Formula	Space group	System	Functional	Remark	Result	measured
MgPb2Sn2S5	R3m	(11-20) surface, 8.0 Å film	r²SCAN	-	surface energy γ 0.2 J m⁻²	-
Nb	Fd-3m	(111) surface, 6.6 Å film	vdW-DF2	doubtful: it includes the strain energy of another functional's geometry	surface energy γ 2.0 J m⁻²	Nb (Im-3m): mean surface energy = 2.1 J/m² (high temperature, printed temperature unit doubtful)
CoAlSi	F-43m, cubic	Al_Si^{0}, 24 atoms per supercell	vdW-DF3-opt1	-	average DOS within approximately ±0.4 eV of the Fermi level 0.630 states/eV per atom	-
Sr2Ni2As2N	C2/m	-	PET-OMat-S (machine-learned potential)	-	ΔEf -0.7 eV atom⁻¹	-
La3NiIn5	P31m, trigonal	Sn_In (9-fold site), 1 in every 15 substituted	r2SCAN+SOC	-	average DOS within approximately ±0.4 eV of the Fermi level 0.503 states/eV per atom	-
Zr2Nb2C3	R-3m, rhombohedral	Vac_Zr^{0}, 28-atom supercell, referenced to the pure elements	r²SCAN	-	energy of formation 3.7 eV	-
Sr6SeTe5	C2/m	(010) surface, 6.9 Å film	HSE	-	mean nearest-neighbour distance 3.211 Å; distance between the top and bottom atomic planes of the slab 4.772 Å; closest atom–atom distance 3.100 Å	-
TiSiC2	P-4m2, tetragonal	-	SOGGA	-	bulk modulus B 192 GPa	-
ordered Hf0.5Zr0.5O2	I41md, tetragonal	-	MS-PBEl	-	calculated widest gap in the density of states around EF 4.617 eV; calculated E_gap (HOMO-LUMO) 4.617 eV	-
SrCoZnP	P4/nmm	(101) surface, 10.6 Å film	r²SCAN	-	surface energy γ 0.7 J m⁻²	-
ScPd7P2	I4/mmm, tetragonal	P_Pd^{0} (11-fold site), 30-atom supercell, referenced to the pure elements	r²SCAN	-	energy of formation 1.8 eV	-
IrGaS	Pmn21, orthorhombic	Br_S, 1 in every 8 substituted	HSE	-	calculated widest gap in the density of states around EF 0.440 eV; calculated E_gap (HOMO-LUMO) 0.000 eV	-
Sc5CN4 (001) surface	I4/m, tetragonal	film thickness 6.7 Å	rev-vdW-DF2	doubtful: it includes the strain energy of another functional's geometry	surface energy γ 1.5 J m⁻²	-
InBiS	C2/m, monoclinic	-	HSE06+D3	-	a-axis length 12.65 Å; unit cell dimension b 4.076 Å; unit-cell parameter c 8.011 Å; crystal density 6.334 g cm⁻³; mean nearest-neighbour distance 2.659 Å; lattice parameter β (conventional cell) 115.4 deg	-
CaNb6Sn6	P6/mmm, hexagonal	Cd_Sn (site 1 of 3), 1 in every 12 substituted	rVV10	doubtful: it includes the strain energy of another functional's geometry	substitution energy E_sub 1.2 eV	-
VWRu6	P-6m2, hexagonal	W_Ru^{0} (site 2 of 2), 24-atom supercell, referenced to the pure elements	PET-MAD-S 1.6 (machine-learned potential)	-	energy of formation 0.4 eV	-
Ba4Ca3Mg	P4/mmm, tetragonal	-	MVS	-	average DOS within approximately ±0.4 eV of the Fermi level 1.290 states/eV per atom	-
ScRh6Ga5 (010) surface	Cmmm, orthorhombic	film thickness 19.2 Å	MS0	-	average DOS within approximately ±0.2 eV of the Fermi level 0.306 states/eV per atom	-
VPdAu	I4mm	-	MACE-MPA-0 (machine-learned potential)	-	elastic stiffness c44 72.75 GPa; Poisson's ratio (Hill) 0.334; polycrystalline longitudinal sound velocity 4.051 km/s; polycrystalline shear wave velocity 2.023 km/s; Debye temperature from elastic wave velocities 270.6 K	-
Sr2HfSe4	P21/m, monoclinic	-	MACE-MPA-0+D3(BJ) (machine-learned potential)	-	ΔEf -1.7 eV atom⁻¹	-
Ba2AlSbO6	Fm-3m	Cd substituting for Al, 1 in 4	LDA	doubtful: it includes the strain energy of another functional's geometry	substitution energy E_sub 6.8 eV	-
Mg2PtAg3O6	C2/m, monoclinic	-	LDA	-	calculated band gap 0.0 eV	-
NdCoSi3	I4mm, tetragonal	-	HSE	doubtful: the cell isn't fully relaxed	average DOS within approximately ±0.4 eV of the Fermi level 0.575 states/eV per atom; DOS spin polarization near EF 59.14 %; highest spin magnetic moment among all atomic sites 3.234 μB	-
Ta4Nb2C3	P3m1	neutral Ta-on-Nb antisite (site 1 of 2), 36-atom cell	SCAN+rVV10	-	average DOS within approximately ±0.4 eV of the Fermi level 0.283 states/eV per atom	-